We ran r2SCAN on Al-site In (next to 8 Al and 3 Mn) in rhombohedral Mn₅Al₈ (1/16 substitution) and found that its energy of substitution is 0.85 eV.

We ran PET-OMat-S+D3(BJ) (machine-learned potential) on In-site Ge (next to 2 P and 2 Te) in AgIn₃P₂Te₂ [No. 115] (1/12 substitution) and found that its energy of substitution is 0.97 eV.

When Cu-site Ag in ZrCuGeAs [No. 129] (1/8 substitution) is calculated with HSE06, the energy of substitution is 0.69 eV.

When Mn-site Co in phi-Mn₃Al₁₀ (1/6 substitution) is calculated with PBEsol, the energy of substitution is -0.47 eV.

When C substituting for O (next to 5 Hf and 1 Zr) in Hf3ZrO [P1] (1 in 6) is calculated with HSE06, the energy of substitution is 3.42 eV.

We ran r2SCAN on O-site Si (2-fold site) in palmierite-type Ba₃Nb₂O₈ (1/32 substitution) and found that its energy of substitution is 8.16 eV.

When Hf-site Ti in cubic Hf₃N₄ (1/12 substitution) is calculated with PBEsol, the energy of substitution is 0.91 eV.

When Ge-site P in PdGeS [No. 29] (1/8 substitution) is calculated with SCAN+rVV10 (remark: doubtful: it includes the strain energy of another functional's geometry), the energy of substitution is 0.36 eV.

We ran MACE-MPA-0 (machine-learned potential) on Sc-site Sb in AlB2-type ScB₂ (1/8 substitution) and found that its energy of substitution is 4.93 eV.

We ran LDA on Te-site As (site 1 of 3) in Ba₂AlTe₄ [No. 11] (1/16 substitution) (remark: doubtful: it includes the strain energy of another functional's geometry) and found that its energy of substitution is 1.81 eV.

When Al-site Zn in Ba₃AlO₅ [No. 140] (1/8 substitution) is calculated with HSE06, the energy of substitution is 6.74 eV.

We ran vdW-DF2 on Hg substituting for Na in CsKNa2Te2 [C2/m] (1 in 8) (remark: doubtful: it includes the strain energy of another functional's geometry) and found that its energy of substitution is 1.81 eV.

We ran MS1 on N-site S (site 2 of 4) in Y₆ScGaN₈ [No. 166] (1/24 substitution) (remark: doubtful: it includes the strain energy of another functional's geometry) and found that its energy of substitution is 0.23 eV.

When Al-site Ge (10-fold site) in LaMn₄Al₈ [No. 12] (1/16 substitution) is calculated with HSE06 (remark: not the ground state; doubtful), the energy of substitution is 0.30 eV.

When Se-site Te (site 1 of 3) in Zn₇S₄Se₃ [No. 160] (1/9 substitution) is calculated with MACE-MPA-0 (machine-learned potential), the energy of substitution is 0.81 eV.

We ran BEEF-vdW on As-site Sn in ordered CoAs₀.₂₅Sb₀.₇₅ [No. 25] (1/4 substitution) (remark: doubtful: it includes the strain energy of another functional's geometry) and found that its energy of substitution is 0.10 eV.

When Si substituting for Al in YPd2Al [P63/mmc] (1 in 8) is calculated with HSE06, the energy of substitution is 0.25 eV.

When Br substituting for I (5-fold site) in CsCaI3 [Cmcm] (1 in 18) is calculated with r2SCAN, the energy of substitution is -0.52 eV.

When Ge-site Si (next to 5 Ge, 2 Mo and 3 Ti) in TiMo₂Ge₆ [No. 21] (1/24 substitution) is calculated with HSE06, the energy of substitution is -0.36 eV.

We ran r2SCAN+D3(BJ) on K substituting for Sr in scheelite-type SrMoO4 [I41/a] (1 in 8) and found that its energy of substitution is 5.93 eV.

We ran SevenNet-l3i5+D3(BJ) (machine-learned potential) on Li substituting for Si in orthorhombic SiSe2 [Ibam] (1 in 12) (remark: doubtful: it relaxed to a cell whose proportions differ from the given one's by over 8%) and found that its energy of substitution is 1.08 eV.

When Sb-site Sn (site 3 of 4) in InAl₅As₂Sb₄ [No. 156] (1/12 substitution) is calculated with PBEsol (remark: doubtful), the energy of substitution is 0.92 eV.

When In-site Pt (6-fold site) in In₃Se₄ [No. 166] (1/12 substitution) is calculated with r2SCAN (remark: doubtful: it includes the strain energy of another functional's geometry), the energy of substitution is 0.51 eV.

When Si-site Pd in C40 CrSi₂ (1/18 substitution) is calculated with MS-PBEl (remark: doubtful: it includes the strain energy of another functional's geometry), the energy of substitution is 1.26 eV.

When P substituting for C (site 1 of 2) in GeSiC [Cm] (1 in 12) is calculated with HSE06, the energy of substitution is -0.19 eV.

We ran r2SCAN on Zr substituting for V in Sc2VAlO6 [R3] (1 in 4) and found that its energy of substitution is -1.97 eV.

When Sn-site Pb in La₃Sn₄Bi [No. 140] (1/16 substitution) is calculated with PET-MAD-S 1.6 (machine-learned potential), the energy of substitution is 0.20 eV.

When Sn-site Pb in chalcopyrite CdSnAs₂ (1/8 substitution) is calculated with PET-OMat-S (machine-learned potential), the energy of substitution is 0.61 eV.

When In-site Bi (4-fold site) in tetragonal InTe [No. 140] (1/16 substitution) is calculated with r2SCAN+rVV10 (remark: doubtful: it includes the strain energy of another functional's geometry), the energy of substitution is 1.18 eV.

We ran HSE06 on O-site F (next to 1 H and 1 P) in ferroelectric RDP (RbH₂PO₄) (1/16 substitution) (remark: doubtful: it includes the strain energy of another functional's geometry) and found that its energy of substitution is 3.30 eV.

We ran r2SCAN on Zn-site Cu in SrPt₂ZnIn [No. 119] (1/5 substitution) and found that its energy of substitution is 0.65 eV.

We ran PET-OMAD-S (machine-learned potential) on Ru substituting for Ta in Ta2Si [I4/mcm] (1 in 16) and found that its energy of substitution is 0.41 eV.